formula & case & functional & remark & result \\
\hline
gaseous GaEt & name: ethylgallium & ωB97M-V//ωB97X-D3(BJ) & - & change in cation energy upon geometry optimization from the neutral structure -0.22 eV \\
gaseous ZnCl(NiPr2) & name: chloro(diisopropylamido)zinc & ωB97M-V//ωB97X-D3(BJ) & - & change in cation energy upon geometry optimization from the neutral structure -0.23 eV \\
gaseous AlF3(C2H4) & name: (ethylene)trifluoroaluminium & ωB97M-V//ωB97X-D3(BJ) & - & energy change of the cation on relaxation from the neutral geometry (cation consists of weakly bound fragments) -1.80 eV \\
gaseous SnCl3(acac) & name: (acetylacetonato)trichlorotin & ωB97M-V//ωB97X-D3(BJ) & - & change in cation energy upon geometry optimization from the neutral structure -0.64 eV; change in anion energy upon geometry optimization from the neutral structure -1.11 eV \\
gaseous SiF3(dmae) & name: (2-dimethylaminoethoxy)trifluorosilane & ωB97M-V//ωB97X-D3(BJ) & - & energy change on relaxation and rearrangement of the cation after vertical ionization -2.36 eV \\
gaseous SiH2Cl & name: chlorosilyl radical & ωB97M-V//ωB97X-D3(BJ) & - & change in cation energy upon geometry optimization from the neutral structure -0.98 eV; change in anion energy upon geometry optimization from the neutral structure -0.70 eV \\
gaseous Sn(iPr) & name: isopropyltin & ωB97M-V//ωB97X-D3(BJ) & - & change in cation energy upon geometry optimization from the neutral structure -0.07 eV; change in anion energy upon geometry optimization from the neutral structure -0.09 eV \\
gaseous Pt(CO) & name: carbonylplatinum & ωB97M-V//ωB97X-D3(BJ) & - & change in cation energy upon geometry optimization from the neutral structure -0.11 eV; change in anion energy upon geometry optimization from the neutral structure -0.02 eV \\
gaseous Y(NH2) & name: amidoyttrium & ωB97M-V//ωB97X-D3(BJ) & - & change in cation energy upon geometry optimization from the neutral structure -0.03 eV \\
gaseous InMe(NEt2) & name: (diethylamido)(methyl)indium & ωB97M-V//ωB97X-D3(BJ) & - & change in cation energy upon geometry optimization from the neutral structure -1.43 eV; change in anion energy upon geometry optimization from the neutral structure -0.45 eV \\
gaseous InMeCl2 & name: dichloro(methyl)indium & ωB97M-V//ωB97X-D3(BJ) & - & change in cation energy upon geometry optimization from the neutral structure -0.84 eV; change in anion energy upon geometry optimization from the neutral structure -1.39 eV \\
gaseous SCl2 & name: sulfur dichloride & ωB97M-V//ωB97X-D3(BJ) & - & change in cation energy upon geometry optimization from the neutral structure -0.15 eV; change in anion energy upon geometry optimization from the neutral structure -1.69 eV \\
gaseous PdH2 & name: palladium dihydride & ωB97M-V//ωB97X-D3(BJ) & a species has a lower, rearranged form & energy change on relaxation and rearrangement of the cation after vertical ionization -2.83 eV; change in anion energy upon geometry optimization from the neutral structure -0.19 eV \\
gaseous HfEtCl2 & name: dichloro(ethyl)hafnium & ωB97M-V//ωB97X-D3(BJ) & - & energy change on relaxation and rearrangement of the cation after vertical ionization -0.82 eV; change in anion energy upon geometry optimization from the neutral structure -0.04 eV \\
gaseous OsS2 & name: osmium disulfide & ωB97M-V//ωB97X-D3(BJ) & spin-contaminated & change in cation energy upon geometry optimization from the neutral structure -0.17 eV \\
gaseous SiH(NHMe) & name: hydrido(methylamido)silicon & ωB97M-V//ωB97X-D3(BJ) & - & change in cation energy upon geometry optimization from the neutral structure -0.40 eV \\
gaseous CH2FCH=CH2 & name: 3-fluoropropene & ωB97M-V//ωB97X-D3(BJ) & - & change in cation energy upon geometry optimization from the neutral structure -0.25 eV \\
gaseous SH(NEtMe) & name: (ethylmethylamido)hydridosulfur & ωB97M-V//ωB97X-D3(BJ) & - & change in cation energy upon geometry optimization from the neutral structure -1.33 eV \\
gaseous Si(OH)2(OEt) & name: ethoxodihydroxosilicon & ωB97M-V//ωB97X-D3(BJ) & - & change in cation energy upon geometry optimization from the neutral structure -1.59 eV; change in anion energy upon geometry optimization from the neutral structure -0.78 eV \\
gaseous Ta(NEtMe)3 & name: tris(ethylmethylamido)tantalum & ωB97M-V//ωB97X-D3(BJ) & - & change in cation energy upon geometry optimization from the neutral structure -0.28 eV \\
gaseous CdS & name: cadmium monosulfide & ωB97M-V//ωB97X-D3(BJ) & - & change in cation energy upon geometry optimization from the neutral structure -0.07 eV; change in anion energy upon geometry optimization from the neutral structure -0.05 eV \\
gaseous Nb(SH)2 & name: bis(sulfanyl)niobium & ωB97M-V//ωB97X-D3(BJ) & - & change in cation energy upon geometry optimization from the neutral structure -0.33 eV \\
gaseous tmeda & name: tetramethylethylenediamine & ωB97M-V//ωB97X-D3(BJ) & - & change in cation energy upon geometry optimization from the neutral structure -0.92 eV \\
gaseous PbF2 & name: lead difluoride & ωB97M-V//ωB97X-D3(BJ) & - & change in cation energy upon geometry optimization from the neutral structure -0.22 eV; change in anion energy upon geometry optimization from the neutral structure -0.13 eV \\
gaseous MoO2MeCl & name: chloro(methyl)dioxomolybdenum & ωB97M-V//ωB97X-D3(BJ) & - & energy change on relaxation and rearrangement of the cation after vertical ionization -2.28 eV; change in anion energy upon geometry optimization from the neutral structure -0.60 eV \\
gaseous TaI & name: tantalum monoiodide & ωB97M-V//ωB97X-D3(BJ) & a ground state's spin is unsure & change in cation energy upon geometry optimization from the neutral structure -0.09 eV \\
gaseous Al(NEt2) & name: (diethylamido)aluminium & ωB97M-V//ωB97X-D3(BJ) & - & change in cation energy upon geometry optimization from the neutral structure -0.21 eV \\
gaseous SiH2(OiPr) & name: dihydrido(isopropoxo)silicon & ωB97M-V//ωB97X-D3(BJ) & - & change in cation energy upon geometry optimization from the neutral structure -1.09 eV; change in anion energy upon geometry optimization from the neutral structure -0.73 eV \\
gaseous GeCl3(NC4H8) & name: trichloro(pyrrolidino)germane & ωB97M-V//ωB97X-D3(BJ) & - & change in cation energy upon geometry optimization from the neutral structure -0.84 eV \\
gaseous InCl3 & name: indium trichloride & ωB97M-V//ωB97X-D3(BJ) & - & change in cation energy upon geometry optimization from the neutral structure -0.90 eV; change in anion energy upon geometry optimization from the neutral structure -1.33 eV \\
gaseous InCl2(OH2) & name: aquadichloroindium & ωB97M-V//ωB97X-D3(BJ) & - & change in cation energy upon geometry optimization from the neutral structure -1.37 eV; change in anion energy upon geometry optimization from the neutral structure -0.92 eV \\
gaseous InBr3(py) & name: tribromo(pyridine)indium & ωB97M-V//ωB97X-D3(BJ) & - & change in cation energy upon geometry optimization from the neutral structure -0.91 eV; change in anion energy upon geometry optimization from the neutral structure -0.43 eV \\